Within r2SCAN, Sm₃BiO₃ in P4₂/mnm, No. 136 is found to have a heat of formation of -3.0 eV/atom.

Ta2FeNi4 in C2/m was studied in r2SCAN, where its heat of formation equals -0.2 eV/atom.

TiSnO₄ in P4̄2₁m, No. 113 was studied in HSE06, where its heat of formation equals -2.4 eV/atom.

Within r2SCAN, InTaSe₂ in P6̄m2, No. 187 is found to have a heat of formation of -0.7 eV/atom.

Within HSE06, SrPa₂O₆ in P3̄m1, No. 164 is found to have a heat of formation of -3.7 eV/atom.

Within r2SCAN, Ag₂BeGeO₄ in I4̄, No. 82 is found to have a heat of formation of -1.5 eV/atom.

Sc₃Ti₄Ge₂N₁₀ in P3̄m1, No. 164 was studied in r2SCAN, where its heat of formation equals -1.5 eV/atom.

Within r2SCAN+U, Cu3Ti2Nb2O12 in Pn-3 is found to have a heat of formation of -2.4 eV/atom.